Ga4Sb3As (I-42m, tetragonal)
functional: r2SCAN+rVV10
ΔH_f: -0.25 eV/atom

CaPdAlSi2 (I-4m2, tetragonal)
functional: r2SCAN with the coupling to phonons
Sommerfeld coefficient γ (r2SCAN, SOC-corrected where applicable): 3.20 mJ/(mol K²)

RaMo3O10 (P21/c, monoclinic)
functional: r2SCANh
calculated lowest direct bandgap: 3.72 eV
calculated band gap with SOC: 3.69 eV
volumetric mass density: 5.62 g/cm³
energy above the lowest-energy combination of other phases: -3 meV per atom

zinc-blende GeSi (F-43m, cubic), temperature: 300, mass of: Si, mass: 72.6
functional: Boltzmann equation in the hybrid HSE06, with Si's mass set to 72.6
average lattice thermal conductivity at 300 K from the Boltzmann transport equation (HSE06, mass of one element changed): 82.70 W/mK
phonon thermal conductivity κ_ph in the best heat-conducting direction at 300 K from HSE06 Boltzmann transport, with the mass of one atomic species altered: 82.70 W/mK
lattice thermal conductivity along the least conductive direction at 300 K (BTE, HSE06, atomic mass of one element changed): 82.70 W/mK
lattice thermal conductivity anisotropy ratio κ_max/κ_min at 300 K (BTE, HSE06, one element's mass changed): 1.00
average κ_L without isotope scattering at 300 K (HSE06 BTE, one element's mass modified): 91.68 W/mK
mean frequency-normalised phonon broadening at 300 K from HSE06 Boltzmann transport with one element's atomic mass artificially changed: 0.30 %